Computed values

Compound; Symmetry; System; Method; Remark; Result
W3RuIr2; P4/mmm, #123; -; PBEsol; -; density of states N(E) averaged over approximately EF ± 0.2 eV 0.653 states/eV per atom
CaCu2Ge; P63/mmc; (10-10) surface, 3.6 Å film; HSE06; doubtful; density of states N(E) averaged over approximately EF ± 0.2 eV 0.249 states/eV per atom
Bi2AsSe; R-3m; (10-10) surface, 10.6 Å film; r²SCAN; -; density of states N(E) averaged over approximately EF ± 0.2 eV 0.260 states/eV per atom
SrMg2Ag; Cmcm, #63; (001) face, d_slab = 4.2 Å; mTASK; -; density of states N(E) averaged over approximately EF ± 0.2 eV 0.543 states/eV per atom
ordered Mg0.75Zn0.25Au; P4/mmm, #123; (110) face, d_slab = 9.2 Å; HSE06; -; density of states N(E) averaged over approximately EF ± 0.2 eV 0.265 states/eV per atom
Ti2TaZn; P4/mmm, #123; -; OFR2; -; "density of states N(E) averaged over approximately EF ± 0.2 eV 1.344 states/eV per atom; ⟨vF⟩ 2.743 10⁵ m/s"
BaAl2Sn2; P4/nmm, #129; -; r2SCAN+SOC; doubtful; density of states N(E) averaged over approximately EF ± 0.2 eV 0.365 states/eV per atom
Hf3ZrRh2; P4/mmm; -; r2SCAN+D3(BJ)+SOC; -; density of states N(E) averaged over approximately EF ± 0.2 eV 0.740 states/eV per atom
Pt2Pd5; C2/m, #12; (001) face, d_slab = 6.1 Å; BEEF-vdW; -; density of states N(E) averaged over approximately EF ± 0.2 eV 1.821 states/eV per atom
La3RhIn3Sn2; P-62m; (10-10) surface, 13.3 Å film; r²SCAN; -; density of states N(E) averaged over approximately EF ± 0.2 eV 0.506 states/eV per atom
Cr8Ru5; -; thin (10-11)-oriented layer, ca. 8 Å thick, outermost chromium exchanged for tantalum; LDA; -; density of states N(E) averaged over approximately EF ± 0.2 eV 1.247 states/eV per atom
Ir2In3; P-3m1, #164; (0001) face, d_slab = 22.0 Å; WC; -; density of states N(E) averaged over approximately EF ± 0.2 eV 0.561 states/eV per atom